Calculations on Sc(Me-amd)3 adsorbed on Al/Sc-terminated Al3Sc(111) precovered with 6.9 H per nm² (2.03 nm² cell, Me-amd: N,N'-dimethylacetamidinate) with rev-vdW-DF2 (remark: the search may have missed a lower arrangement of the layer) yield a longest C-C bond length within the adsorbate of 1.51 Å.
Calculations on a surface O atom (bonded to Si; accepting an H bond from N; 0.1 Å above the adsorbate-free surface's top heavy atom) beside reacted Sn(NMe2)4 (turned into C8H26N4Sn (with H2 from the slab, on Ge)) on (OH + H)/Si0.5Ge0.5(100) (Si–OH and Ge–H on each dimer, alternate sides of the row) (at a coverage of 0.82/nm²) with r²SCAN on r²SCAN+rVV10 geometries (remark: one random arrangement of the alloy; other products may be lower) yield a Bader charge of O (ground state) of -1.50 e and a Bader charge of O (with the core hole, counting its charge) of -0.89 e.
With PBEsol on r²SCAN geometries, we obtain for an Ga atom inserted into amorphous Ta3N5 (total charge +3, sample mean over the set of cells) (remark: not checked against measurements; a learned potential made the glass; a lower path may be missing) a barrier to migrate 10 Å from its lowest site of 2.96 eV.
Calculations on brittle cleavage along a (111) sheet of Al solutes occupying Cu lattice sites in cubic Cu (space group No. 225) (Al sheet density 18.09 nm⁻² (1 per primitive in-plane cell), no net charge, cleaved between atomic layers 2.06 Å apart, then relaxed with Al on the surface) with r2SCAN meta-GGA yield a Bader charge of Al of 0.32 e, a shortest Al-Al distance of 2.527 Å and a height of Al above the outermost host atom of 2.15 Å.
With BEEF-vdW on rescaled rev-vdW-DF2 geometries, we obtain for Ir in place of one Si atom 2.5 Å below the Si-terminated tetragonal WSi2(112) surface (remark: the same calculation in rev-vdW-DF2 missed its lab check on pure metals) a substitution energy (Ir taken from solid Ir, Si returned to solid Si) of 1.57 eV and a segregation energy (from the like site 4.4 Å deep, negative if this site is favored) of -0.73 eV.
Calculations on the surface reaction SiH3N(CH3)2(a) → N(CH3)2(a) + SiH3(a) on Si-terminated TaSi2(10-12) with F preadsorbed at 15.7 atoms nm⁻² (periodic surface cell of 1.53 square nanometres) with harmonic transition-state theory on optB88-vdW//rev-vdW-DF2 (remark: the same calculation in rev-vdW-DF2 missed its lab check on clean surfaces' barriers; the layer has a lower arrangement that the search missed; the barrier may be too high, as the path starts above the reactants' lowest state; the surface itself rearranges; counts from the reactant's rearranged layer; the top may be too high, as its layer is in a higher form than the reactant's; the search may have missed a lower arrangement of the layer; may include a further rebuilding of the surface; only an estimate, as no saddle converged; may be too fast, as any rise to the separated fragments isn't counted) yield a log10 of the reaction probability per collision from the gas (300 °C, if the layer doesn't block it) of -16.0.
Calculations on an ordered monolayer of the carboxylic acid C11H5F17O2 (R-COOH → RCOO* + ½ H2, R = 1H,1H,2H,2H-perfluorodecyl) on unmodified RuAl (110) surface (2.28 × 10¹⁴ molecules/cm², 2 per cell) with rev-vdW-DF2 (remark: this kind of calculation missed its lab check; r2SCAN+rVV10's magnetism here may be an artefact) yield a monolayer thickness (from the uncoated surface's top atom to the molecules', not counting H) of 11.0 Å.
Calculations on the O atom (of those within 4 Å) whose 1s level changes most at interstitial H (charge -1) in In-Zn-O in the amorphous phase (In:Zn at. ratio 1:1) with HSE06 ΔSCF on r²SCAN geometries (remark: not checked against measurements; a learned potential made the glass; without the cell's charged background, about 0.2 eV higher per unit of positive charge; some sites may ionize in a larger cell; some sites aren't minima in HSE06; some sites include a lasting rearrangement of the glass; most sites probably have a lower form) yield a core-level O 1s binding-energy shift (relative to its element's mean in the defect-free film, mean over the 7 sites where it's bonded to 1 In and 3 Zn) of -0.09 eV.
Calculations on a surface Hf atom (bonded to 4 F and O, and to 2 N of the adsorbate; 0.3 Å above the adsorbate-free surface's top heavy atom) beside intact adsorbed Sn(NMe2)4 on surface-fluorinated (-111)-oriented monoclinic HfO2 (fluorine areal density 18.3 nm⁻²) (at a coverage of 0.76/nm²) with PBEsol ΔSCF on r²SCAN+rVV10 geometries (remark: its lab check passed, but had no case like this; the surface is metastable, as it has a lower form; a bond of the surface opens; less sure, as electrons probably drifted into a level that the hole pulls down; less sure for a transition metal in a compound) yield a core-level Hf 4f7/2 binding-energy shift (relative to the substrate's own line) of 0.80 eV.
With r2SCAN meta-GGA, we obtain for 3C-SiC (F-43m) at a substitutional Mg doping level of 7.6×10²⁰/cm³ (1.56% of C sites) (periodic array of neutral dopants, at the undoped r2SCAN lattice, a competing form, site symmetry 3m) (remark: not checked against measurements) an energy relative to the preferred form with site symmetry 3m of 0.08 eV, a mean nearest-neighbor distance of Mg of 2.369 Å, a shortest nearest-neighbor distance of Mg of 2.239 Å, a longest nearest-neighbor distance of Mg of 2.413 Å, a displacement of Mg from the lattice site of 0.69 Å and a magnetic moment per dopant of 1.99 μB.
Calculations on an In atom (bonded to 5 O; 3.95 Å from the defect) (the lower in coupling of 2 such) at an O vacancy (charge +2; the missing O was bonded to 4 In; nearest metals In at 2.1 Å, In at 2.4 Å, In at 2.4 Å, In at 2.7 Å and In at 3.6 Å) in amorphous In-Ga-Zn oxide (In:Ga:Zn = 10:1:1) with HSE06 on r²SCAN geometries (remark: such values missed their lab check, which had only other elements; a learned potential made the glass) yield a quadrupole coupling C_Q of ¹¹⁵In of -240 MHz.
Calculations on the C_i defect in monoclinic ZrO2 (M_tot = 0 μ_B at q = +4, M_tot = 1 μ_B at q = +3, metastable state at q = +4) with r2SCAN meta-GGA (remark: one charge is never the lowest (negative U); this method missed its lab check) yield a transition level above valence band (+4/+3) of 2.01 eV and a transition level below conduction band (+4/+3) of 2.14 eV.
Calculations on a surface Ge atom (bonded to H and 2 Ge, and to O of the adsorbate; 0.1 Å above the adsorbate-free surface's top heavy atom; one of 2 alike) beside reacted O2 (inserted into a surface Ge-Ge bond) on Ge(100)-(2×1), with one H on each dimer atom (coverage 0.78 per nm²) with r²SCAN ΔSCF on r²SCAN+rVV10 geometries (remark: a 3p hole stands in for the 3d one; other products may be lower) yield a core-level Ge 3d5/2 binding energy (from the vacuum level of the adsorbate-free surface, calibrated to one measured line) of 34.33 eV, a core-level Ge 3d5/2 binding-energy shift (relative to the substrate's own line) of 0.68 eV, an initial-state part of the Ge 3d5/2 shift (relative to the substrate's own line) of 0.22 eV and a final-state (screening) part of the Ge 3d5/2 shift (relative to the substrate's own line) of 0.46 eV.
With DFT (PBEsol), we obtain for the band of the antisymmetric deformation of CH3 bonded to three Ru (2 modes per cell) at the reacting site after the step OMe* → O* + CH3* (earlier: OMe is adsorbed alone) on bare Ru(0001) (1.0 nm² cell) (remark: such values missed their lab check in r2SCAN+rVV10; the product may have lower forms) a harmonic wavenumber (intensity-weighted mean) of 1227 cm-1.
With rev-vdW-DF2//r²SCAN+rVV10, we obtain for the β-Si3N4(10-10) surface with NH2 and NH densities of 4.5 and 4.5 per nm², after 0.8 HCl per nm² were adsorbed (in-plane supercell area: 1.32 nm2) a shift of the vacuum level from the unmodified surface (against the potential deep in the slab) of 0.40 eV.
With r²SCAN+rVV10, we obtain for the reaction Si-O-H* + Ti(OMe)4 → Si-O-Ti(OMe)3* + MeOH (next cycle's ligand exchange; following O-H* + SiCl4 → O-SiCl3* + HCl and then O-SiCl3* + H2O → O-SiCl2(OH)* + HCl and then O-SiCl2(OH)* + H2O → O-SiCl(OH)2* + HCl and then O-SiCl(OH)2* + H2O → O-Si(OH)3* + HCl; the grafted Si is bonded to one O of the surface) on SiO2(101) (α-cristobalite, 4.9 single silanols/nm²) (computational cell spanning 1.63 nm^2) a highest occupied level of the slab (after the step, with any gaseous product gone, relative to vacuum) of -6.99 eV, a lowest unoccupied level of the slab (after the step, with any gaseous product gone, relative to vacuum) of -2.56 eV and a change in the cell's outward dipole (after the step, with any gaseous product gone, from the surface before the step) of -0.17 e Å.
Calculations on Ag on Si's site in 3C-SiC (space group F-43m) (3C polytype, charge -2, spin 1/2, about C3v symmetry, nucleus: C with 4 Si at 1.87 to 1.91 Å, 2.9 Å from the atom with the most spin, mean of 3 alike) with r²SCAN on HSE06 geometries (remark: in a test radical the isotropic part was over 25% off the all-electron value) yield an isotropic ¹³C hyperfine coupling a of 16.7 MHz and an axial ¹³C hyperfine coupling b (A∥ = a + 2b) of 3.61 MHz.
Calculations on the Mg_Al defect in cubic Pt-Al compound PtAl2 (space group No. 225) with r2SCAN meta-GGA (remark: not checked against measurements) yield a solution energy (against bulk Mg and bulk Al) of 0.52 eV.
Calculations on the surface reaction C2H5_ads → CH3CH_ads + H_ads on single-crystal Ir(100) with optB88-vdW//rev-vdW-DF2 (remark: the same calculation in rev-vdW-DF2 missed its lab check) yield an activation barrier from the adsorbed reactant of 0.19 eV.
With PBE0-D3(BJ)/SMD//B3LYP-D4, we obtain for the aqueous cleavage of the Si-O bond of Si(OH)F2-OH by F⁻ with NH4⁺ (3 further explicit waters, etchant at 1 mol/L, its parts already together, associative path) (remark: this method missed its lab check) a Gibbs energy of the reactant complex relative to the separated reactants (25 °C) of -6.3 kJ/mol, a Gibbs energy of the first transition state relative to the separated reactants (Si-F forms, 25 °C) of 21.5 kJ/mol, a Gibbs energy of the first intermediate relative to the separated reactants (adduct, 25 °C) of -11.2 kJ/mol, a Gibbs energy of the second intermediate relative to the separated reactants (adduct, 25 °C) of 38.2 kJ/mol, a Gibbs energy of the third transition state relative to the separated reactants (Si-O breaks and H transfer, 25 °C) of 39.1 kJ/mol and a Gibbs energy of the product complex relative to the separated reactants (25 °C) of 8.8 kJ/mol.
Calculations on CF2 adsorbed on bare rutile GeO2(110) (coverage 0.93 per nm², intact) with r²SCAN+rVV10 yield a shortest bond from adsorbate C to surface Ge of 2.06 Å, a shortest bond from adsorbate C to surface O of 1.45 Å and a largest change in C-F bond length on adsorption of 0.033 Å.
Calculations on the gas-phase reaction MoO2Br2 + Si(OH)(OSiH3)3 → MoO2(OH)Br + SiBr(OSiH3)3 (second reactant: a molecular model of a lone silanol; surface modeled: silica) with ωB97X-D3(BJ) yield a reaction entropy at 298 K and 1 bar of 0.9 J/(mol K).
Calculations on the gas-phase protolysis Pt(CH3)2Cp(OH) + H2O → Pt(CH3)Cp(OH)2 + CH4 with PBE0-D3(BJ)//ωB97X-D3(BJ) (remark: the same calculation in ωB97M-V missed its lab check on transition metals' reaction enthalpies) yield a reaction enthalpy at 298 K of 32.0 kJ/mol.
Calculations on Sn_4 supported on Si(100)(2×1)-H, two H per dimer (one on each dimer atom) (lowest-energy isomer identified, without surface reaction) with DFT (PBEsol) (remark: the same calculation in r2SCAN+rVV10 missed its lab check; rests on an intact structure that is metastable against reacting with the surface; the program warned about an electronic state) yield a binding energy per atom against free atoms (positive if bound) of 2.65 eV.